Within DD-r2SCAN + one-dimensional multiphonon theory with HSE06 coupling, Ni on Si's site in 4H-SiC in P63mc (on the hexagonal site of Si, net spin 3 μB at charge -1 and 2 μB at charge -2) (remark: such values missed their lab check badly, and real capture can be far faster) is found to have a σn (direct multiphonon, 300 K, q = -1) of 3.7e-20 cm².
Hf-site vanadium in monoclinic HfO2 (net spin 2 μB at charge -1 and 3 μB at charge -2) was studied in r2SCAN + one-dimensional multiphonon theory with HSE06 coupling (remark: from an extrapolated curve; other routes probably dominate; such values missed their lab check badly, and real capture can be far faster), where its σn (direct multiphonon, 300 K, q = -1) equals 6.3e-19 cm².
Na on Ga's site in wurtzite GaN in P63mc (net spin 1 μB at charge -1 and 0 μB at charge -2) was studied in DD-r2SCAN + one-dimensional multiphonon theory with HSE06 coupling (remark: from an extrapolated curve; other routes probably dominate; such values missed their lab check badly, and real capture can be far faster), where its direct multiphonon hole capture cross-section at room temperature, charge state -2 equals 3.9e-17 cm².
The N_Si defect in β-Si3N4 (net spin 0 μB at charge +1 and 1 μB at charge 0) was studied in HISS + one-dimensional multiphonon theory with HSE06 coupling (remark: a lower electronic state was found; the carrier changes its orbital on the way; such values missed their lab check badly, and real capture can be far faster), where its direct multiphonon hole capture cross-section at room temperature, charge state 0 equals 1.2e-14 cm².